First-principles data

[MACE-MPA-0 (machine-learned potential)] Ag4AlGa3O8 in P-3m1 (remark: without LO-TO splitting): top zone-centre optical mode = 648 cm⁻¹
[GGA-PBEsol] Cs2Se3 in Cmc2_1 (remark: doubtful): static εr = 10